DFT results

formula	space group	system	functional	remark	result
InS4Ta2	Pmm2, #25	-	r2SCAN+rVV10	-	volume 21.5 Å³ per atom
Cl4F2SnTl2	C2/m, #12	-	r2SCAN+rVV10	-	density 5.38 g/cm³; energy above competing phases 20 meV/atom; cohesive energy 3.37 eV/atom
AgCdLuSe3	Imm2, #44	-	DD-r2SCANH with spin-orbit coupling	-	excess of the least direct gap over the band gap by DD-r2SCANH 0.29 eV
H6KLaRh	Pmmm, #47	-	r2SCAN+rVV10	-	volume 11.9 Å³ per atom
SrPd2Ge2	I4/mmm	-	r2SCAN	-	plasma energy in r2SCAN 5.43 eV; resistivity at 300 K of a square wire 8 nm wide in r2SCAN 35.5 μΩ cm; phonon-limited resistivity at 77 K by Ziman's formula in r2SCAN 6.38 μΩ cm; rise of the phonon-limited resistivity with temperature at 300 K in r2SCAN 0.345 % per K; Drude lifetime of the electrons at 300 K in r2SCAN 5.4 fs; ratio of the highest to the lowest resistivity by direction 1.40
CaLiSb	Pnma, #62	-	r2SCAN+rVV10, averaged at 300 K	-	mean hole mass 0.29 mₑ
BLiTe2	I-42d, #122	-	DD-r2SCANH with spin-orbit coupling	-	excess of the least direct gap over the band gap by DD-r2SCANH 0.00 eV
Li2S4SnTi	Cm, #8	-	r2SCAN	-	formation energy -1.20 eV per atom
CdHf(CN2)3	P-6c2	-	r2SCAN	without LO-TO splitting	highest zone-center phonon 2274 cm⁻¹
Cr2F15Li9	C2/m, #12	-	harmonic phonons (r2SCAN+U, with PBEsol+U's Born charges)	-	lowest optical phonon at Γ (negative if imaginary) by r2SCAN+U -56 cm⁻¹; highest phonon at Γ without the LO shift by r2SCAN+U 655 cm⁻¹; lowest phonon among the waves that double the cell (negative if imaginary) by r2SCAN+U -49 cm⁻¹; most imaginary phonon (negative, or 0 if there is none) by r2SCAN+U -56 cm⁻¹; top of the phonon spectrum by r2SCAN+U 669 cm⁻¹
AuMoZr2	P4/mmm, #123	-	the learned potential PET-MAD, at its own relaxed structure and not DFT's	-	volume in a learned potential, at its own relaxed structure 19.32 Å³ per atom; formation energy in a learned potential, at its own relaxed structures -0.403 eV per atom; energy above rivals in a learned potential, at its own relaxed structures -24 meV per atom
Br2H2Th	P63mc, #186	-	PBEsol's harmonic phonons	-	signed zero-point shift of the gap at a fixed lattice -239 meV; shift of the gap at 300 K at a fixed lattice -445 meV
LiPd	R-3m, #166	wavelength: 633, thickness: 10	r2SCAN, for the best-conducting or the mean polarisation	-	energy of the lowest plasmon for the best-conducting or the mean polarisation 6.81 eV
Fr2NaYF6	Fm-3m	-	HSE06	-	calculated least direct gap 8.48 eV; density 5.68 g/cm³; energy above competing phases -14 meV/atom
AlH4Li	Cmmm, #65	temperature: 300	Boltzmann equation in r2SCAN	-	mean width of the phonons, as a share of their frequency, at 300 K by the Boltzmann equation in r2SCAN 8.2 %
Mg2AsI	P3m1	-	r2SCAN+rVV10	-	formation energy -0.90 eV per atom